DFT results

Compound, System, Method, Remark, O K-edge NEXAFS peak position (5th of 5) [eV]
low-density a-InGaZnO4 model with ρ = 4.75 g·cm⁻³, "O atom (neighbours Ga at 1.77 Å (which has 4 O), Ga at 1.79 Å (4 O); 2.46 Å from the defect) at an O vacancy (charge 0; the missing O was bonded to 1 In, 2 Ga and 1 Zn; nearest metals Ga at 1.6 Å, In at 2.1 Å, Ga at 2.2 Å, Zn at 2.5 Å and Ga at 2.9 Å), broadening width 1 eV, energies corrected to reproduce the experimental peak in ZnO", r2SCAN with a full core hole, such values missed their lab check; a learned potential made the glass, 545.1